Task: estimate the r2SCAN+rVV10 result for Hf2Ti3N4 [P-3m1, No. 164].
Answer: net magnetization 0.00 μB per atom

Q: What does DFT-r2SCAN give for Ni5Ge [Cmme, No. 67]?
A: The net magnetization is 0.00 μB per atom.

Q: What does r2SCAN+rVV10 give for YCI [C2/m, No. 12]?
A: The net magnetization is 0.00 μB per atom.

Task: estimate the DFT-HSE06 result for MgAl2SiN4 [Pc, No. 7].
Answer: net magnetization 0.00 μB per atom

Task: estimate the r2SCAN+rVV10 result for NaCuTe [P4/nmm, No. 129].
Answer: net magnetization 0.00 μB per atom

Task: estimate the DFT-r2SCAN result for Ca2Ga2O2Se3 [Pnma, No. 62].
Answer: net magnetization 0.00 μB per atom

Q: What does r2SCAN+rVV10 give for ThNi3B [Imma, No. 74]?
A: The net magnetization is 0.00 μB per atom.

Q: What does DFT-r2SCAN give for TlSc11Al12N24 [Pm, No. 6]?
A: The net magnetization is 0.00 μB per atom.

Q: What does DFT-r2SCAN give for UReB3 [P63/mmc, No. 194] (remark: the magnetic order is undecided)?
A: The net magnetization is 0.00 μB per atom.

Q: What does DFT-r2SCAN give for Cu2MgSiSeS3 [Pmn21, No. 31]?
A: The net magnetization is 0.00 μB per atom.

Q: What does DFT-HSE06 give for monoclinic perovskite bismuth scandium oxide?
A: The net magnetization is 0.00 μB per atom.

Task: estimate the revTPSS result for η-W3Fe3C.
Answer: net magnetization 0.00 μB per atom

Q: What does r2SCAN+rVV10 give for AgAl5O8 [F-43m, No. 216]?
A: The net magnetization is 0.00 μB per atom.

Task: estimate the DFT-HSE06 result for Zn2GaAsN4 [I-4, No. 82].
Answer: net magnetization 0.00 μB per atom

Task: estimate the DFT-r2SCAN result for Ag2CdGeTe3Se [P1, No. 1].
Answer: net magnetization 0.00 μB per atom

Q: What does DFT (LDA) give for Ta2Te3 [C2/m, No. 12]?
A: The net magnetization is 0.00 μB per atom.

Task: estimate the DFT-r2SCAN result for La2C2F [C2/m].
Answer: net magnetization 0.00 μB per atom

Task: estimate the DFT-r2SCAN result for Mg3Ta2Al18 [Fd-3m, No. 227].
Answer: net magnetization 0.00 μB per atom

Task: estimate the DFT-r2SCAN result for Pr2Cu5Al5 [Pmmm, No. 47] (remark: 4f moments left out).
Answer: net magnetization 0.00 μB per atom

Task: estimate the DFT-r2SCAN result for Ag16In15AsSe16S16 [C2, No. 5].
Answer: net magnetization 0.00 μB per atom

Q: What does DFT-r2SCAN give for GeVTe6 [C2/m, No. 12]?
A: The net magnetization is 0.00 μB per atom.

Task: estimate the DFT-r2SCAN result for Sc3VO [P4/mmm, No. 123].
Answer: net magnetization 0.00 μB per atom

Task: estimate the DFT-r2SCAN result for Y4Ga12Al [Im-3m].
Answer: net magnetization 0.00 μB per atom

Task: estimate the DFT-r2SCAN result for KAuCd3 [I4mm].
Answer: net magnetization 0.00 μB per atom

Q: What does DFT-r2SCAN give for Li2SnTeO6 [P-31c, No. 163]?
A: The net magnetization is 0.00 μB per atom.

Q: What does DFT-r2SCAN give for CoAl15Sn8O32 [P1, No. 1] (remark: the magnetic order is undecided)?
A: The net magnetization is 0.07 μB per atom.

Task: estimate the r2SCANh result for rock-salt zirconium(III) nitride.
Answer: net magnetization 0.00 μB per atom

Task: estimate the r2SCAN+rVV10 result for Sn3GeTe4 [Pm-3m].
Answer: net magnetization 0.00 μB per atom

Q: What does DFT-r2SCAN give for Ni15Zn4Ge [P4/mmm, No. 123]?
A: The net magnetization is 0.32 μB per atom.

Task: estimate the r2SCAN+D4 result for Mo5Te2Se6 [Cmce].
Answer: net magnetization 0.00 μB per atom

Task: estimate the DFT-r2SCAN result for PrPd2Al [Pnma, No. 62] (remark: 4f moments left out).
Answer: net magnetization 0.00 μB per atom

Task: estimate the DFT-r2SCAN result for Sr2LaO3 [Immm, No. 71].
Answer: net magnetization 0.00 μB per atom